DFT results

formula; space group; case; functional; volume [Å^3/atom]
YB6; Pm-3m; +1.5% biaxial strain in the (111) plane; r2SCAN meta-GGA; 10
LiCa2LaTi4O12; I4/mmm; -; DFT-LDA; 11